{"compound": "second transition state in the aqueous cleavage of the Si-N bond of Si(NH2)-NH at a corner of the cage Si4(NH)6, whose other corners bear H (a cluster model of silicon nitride) by HF2⁻", "system": "3 further explicit waters, etchant at 1 mol/L, associative path; at this point: Si-N breaks", "method": "B3LYP-D4/C-PCM", "silicon–nitrogen separation along the bond to the leaving group [Å]": 2.490, "imaginary-mode frequency νi (magnitude) [1/cm]": 133}
{"compound": "InMe3 adsorbed on bare monoclinic ZrO2(-111)", "system": "intact molecule, surface coverage 0.75 nm^-2", "method": "RPA+rSE@PBEsol//r²SCAN+rVV10", "remark": "not checked against measurements", "adsorption energy, defined as E(adsorbate/surface) − E(surface) − E(free adsorbate) [eV]": -1.47}